| compound | case | theory | remark | piezoelectric constant e33 [C/m²] |
|---|---|---|---|---|
| polar Pca2₁ phase of ZrO2 with 18.8 cat.% Lu and compensating vacancies on 4.69% of O sites | zero stress, single Zr26Lu6O61 SQS, single domain, axis 1 ∥ long axis, axis 3 ∥ P (fluorite reference) | PBEsol | not checked against measurements; the polar phase is strongly distorted; functionals disagree widely | 0.31 |